Simulation summary

Formula  Symmetry  System  Theory  Remark  Theoretical E$_{gap}$ [eV]  lab value
SiPN$_3$  Cc  -  r2SCAN  -  4.89  -
In$_2$B  P2$_1$/c  -  r2SCAN  -  0.00  -
potassium electro-sodalite (Al$_3$K$_4$Si$_3$O$_{12}$)  -  -  HSE06  -  0.00  -
TaPmBr$_8$  P$\bar{1}$  -  r2SCAN+rVV10  4f levels left out  2.19  -
BeO$_6$  I$\bar{4}$2d  -  r2SCAN  -  1.84  -
Hf$_3$O$_5$  P2$_1$/m  -  r2SCAN  -  0.00  -
NiV2Cl6  R-3  -  r2SCAN+U  -  1.39  -
Cu$_3$K$_2$O$_4$  C2/m  -  r2SCAN+U  -  1.20  -
AlNiGe  P4/nmm  nonmagnetic calculation  r2SCAN  -  0.00  -
Au4BeCd3  I4/mmm  -  HSE06  -  0.00  -
Th$_3$SiPON  R3m  -  r2SCAN  -  0.00  -
GaCoSe$_3$  P$\bar{3}$m1  -  r2SCAN+rVV10  -  0.00  -
CeCs$_2$F$_6$  Cmcm  -  r2SCAN+rVV10  -  2.86  -
wurtzite AlP  P6$_3$mc  -  HSE06  -  2.66  AlP (F-43m): band gap 2.45 eV (300 K, indirect)
Mg3MoN4  P2/c  -  HSE06  -  1.89  -
MgZr(BO3)2  C2/c, No. 15  -  HSE06  -  5.63  -